First-principles data

At the HSE06 on r2SCAN geometries level, an O atom (bonded to 1 In and 2 Ga; 3.30 Å from the defect) at interstitial H (charge -1; as a hydroxyl; nearest metals Ga at 2.5 Å, Zn at 2.5 Å, Ga at 2.9 Å, Zn at 2.9 Å and Zn at 3.2 Å) in InGaZnO4 in a low-density amorphous state at 4.75 g/cm³ (remark: such values missed their lab check; a learned potential made the glass; metals trap two of the electrons, and in HSE06 such forms are almost never as stable as charge +1; includes a lasting rearrangement of the glass) shows a C_Q(¹⁷O) of 6.43 MHz.